DFT results

Task: estimate the r2SCAN+rVV10 result for the etch step *GaBr + Br2(g) → *GaBr-Br + Br (on 1 As), where Br is shared with Ga (Br2 splitting its Br-Br bond; once the site has reacted with 1 Br2) on uncovered GaAs (110) crystal face (1.35 nm² cell) (remark: the molecule first splits at other atoms; the saddle covers only a later part of the step).
Answer: Ga-Br distance at the transition state (a bond that the reaction forms) 3.06 Å and TS bond distance of the Br–Br bond cleaved in the reaction 3.39 Å